Simulation summary

According to transition-state theory on optB88-vdW//r²SCAN+rVV10, Mo(CO)6 adsorbed on a full inhibitor layer of (dimethylamino)trimethylsilane (bound by SiMe3(NMe2) → SiC5H14N* + ½ H2; 2.0 per nm²) on bare W(110) (1.48 nm² cell, gas at 10 Pa) (remark: not checked against measurements; it binds more strongly between the inhibitors; with estimated vibrations) has a log10 of the equilibrium fractional coverage by the intact molecule, ignoring reactions (250 °C) of -7.5.
At the transition-state theory on rev-vdW-DF2//r²SCAN+rVV10 level, tetrakis(dimethylamido)hafnium adsorbed on a full inhibitor layer of CF3COOH (bound by CF3COOH + OH* → C2O2F3* + H2O; 3.4 per nm²) on amorphous SiO2 with 4.1 OH/nm² (1.45 nm² cell, gas at 10 Pa) (remark: not checked against measurements; one patch of a glass that a learned potential made; the slab has a lower form; with estimated vibrations) shows a log10 of the equilibrium fractional coverage by the intact molecule, ignoring reactions (250 °C) of -15.7.
According to transition-state theory on rev-vdW-DF2//r²SCAN+rVV10, BCl3 adsorbed on bare Si0.5Ge0.5(100), with buckled dimers (p(2×2)) (1.22 nm² cell, gas at 10 Pa) (remark: not checked against measurements; one random arrangement of the alloy) has a log10 of the equilibrium fractional coverage by the intact molecule, ignoring reactions (250 °C) of -8.4.
At the transition-state theory on optB88-vdW//r²SCAN+rVV10 level, (benzene)(1,3-cyclohexadiene)ruthenium adsorbed on a full inhibitor layer of acetylacetone (enol) (bound by Hacac → C5H7O2* + ½ H2; 3.4 per nm²), less one molecule per cell, on bare TiN(100) (1.78 nm² cell, gas at 10 Pa) (remark: not checked against measurements; its electronic state is in doubt; with estimated vibrations) shows a log10 of the equilibrium fractional coverage by the intact molecule, ignoring reactions (250 °C) of -7.6.
At the transition-state theory on rev-vdW-DF2//r²SCAN+rVV10 level, HfCl4 adsorbed on a full inhibitor layer of dichlorodimethylsilane (bound by SiMe2Cl2 + H* → SiC2H6Cl* + HCl; 2.6 per nm²) on amorphous Si3N4 with 4.3 NH2 and 4.3 NH per nm² (1.16 nm² cell, gas at 10 Pa) (remark: not checked against measurements; one patch of a glass that a learned potential made; the slab has a lower form; with estimated vibrations) shows a log10 of the equilibrium fractional coverage by the intact molecule, ignoring reactions (250 °C) of -10.3.
According to transition-state theory on rev-vdW-DF2//r²SCAN+rVV10, HfCl4 adsorbed on a full inhibitor layer of acetic acid (bound by AcOH → C2H3O2* + ½ H2; 7.2 per nm²) on Pt (111), bare (1.67 nm² cell, gas at 10 Pa) (remark: not checked against measurements; with estimated vibrations) has a log10 of the equilibrium fractional coverage by the intact molecule, ignoring reactions (250 °C) of -10.8.
According to transition-state theory on optB88-vdW//r²SCAN+rVV10, methoxo(methyl)bis(methylcyclopentadienyl)hafnium adsorbed on a full inhibitor layer of aniline (bound by aniline → C6H6N* + ½ H2; 5.4 per nm²), less one molecule per cell, on Cu (111), bare (1.48 nm² cell, gas at 10 Pa) (remark: not checked against measurements; with estimated vibrations) has a log10 of the equilibrium fractional coverage by the intact molecule, ignoring reactions (250 °C) of -7.7.
According to transition-state theory on r²SCAN+rVV10, Mo(CO)6 adsorbed on a full inhibitor layer of hexafluoroacetylacetone (enol) (bound by Hhfac + OH* → C5HO2F6* + H2O; 2.7 per nm²) on amorphous Al2O3 with 7.2 OH/nm² (1.11 nm² cell, gas at 10 Pa) (remark: not checked against measurements; one patch of a glass that a learned potential made; the slab has a lower form; with estimated vibrations) has a log10 of the equilibrium fractional coverage by the intact molecule, ignoring reactions (250 °C) of -8.1.
According to transition-state theory on HSE06-D3(BJ)//r²SCAN+rVV10, MoOCl4 adsorbed on amorphous HfO2 with no terminating surface groups (1.19 nm² cell, gas at 10 Pa) (remark: not checked against measurements; one patch of a glass that a learned potential made; the adsorbed molecule has a nearly broken bond) has a log10 of the equilibrium fractional coverage by the intact molecule, ignoring reactions (250 °C) of 0.0.
At the transition-state theory on ωB97M-V//r²SCAN+rVV10 level, bis(ethylcyclopentadienyl)ruthenium adsorbed on a full inhibitor layer of aniline (bound by aniline + OH* → C6H6N* + H2O; 2.3 per nm²) on hydroxylated monoclinic ZrO2 (-111) surface with a bridging OH density of 4.5 nm⁻² (1.33 nm² cell, gas at 10 Pa) (remark: not checked against measurements; with estimated vibrations) shows a log10 of the equilibrium fractional coverage by the intact molecule, ignoring reactions (250 °C) of -3.7.
At the transition-state theory on r²SCAN+rVV10 level, RuO4 adsorbed on a full inhibitor layer of iodoethane (bound by EtI → C2H4* + I* + ½ H2; 2.5 per nm²) on bare Ru(0001) (1.57 nm² cell, gas at 10 Pa) (remark: not checked against measurements; the inhibitors move aside, over an unknown barrier; with estimated vibrations) shows a log10 of the equilibrium fractional coverage by the intact molecule, ignoring reactions (250 °C) of 0.0.
According to transition-state theory on rev-vdW-DF2//r²SCAN+rVV10, imidazole adsorbed on Mo (110), bare (1.12 nm² cell, gas at 10 Pa) (remark: this method missed its lab check on desorption) has a log10 of the equilibrium fractional coverage by the intact molecule, ignoring reactions (250 °C) of 0.0.
At the transition-state theory on HSE06-D3(BJ)//r²SCAN+rVV10 level, HfCl4 adsorbed on a full inhibitor layer of (dimethylamino)trimethylsilane (bound by SiMe3(NMe2) + H* → SiC3H9* + C2H7N; 3.9 per nm²) on amorphous Ta2O5 with 4.7 OH/nm² (1.27 nm² cell, gas at 10 Pa) (remark: not checked against measurements; one patch of a glass that a learned potential made; the slab has a lower form; with estimated vibrations) shows a log10 of the equilibrium fractional coverage by the intact molecule, ignoring reactions (250 °C) of -7.9.
According to transition-state theory on rev-vdW-DF2//r²SCAN+rVV10, (dimethylamino)trimethylsilane adsorbed on bare C54-TiSi2(001) (1.57 nm² cell, gas at 10 Pa) (remark: not checked against measurements; includes a rearrangement of the surface; the slab has a lower form) has a log10 of the equilibrium fractional coverage by the intact molecule, ignoring reactions (250 °C) of -6.2.
According to transition-state theory on ωB97M-V//r²SCAN+rVV10, butanethiol adsorbed on AlN(0001) with θ(NH2) = 0.75 and θ(NH3) = 0.25 per top-layer Al atom (1.00 nm² cell, gas at 10 Pa) (remark: not checked against measurements; the polar slab has an unscreened field) has a log10 of the equilibrium fractional coverage by the intact molecule, ignoring reactions (250 °C) of -8.2.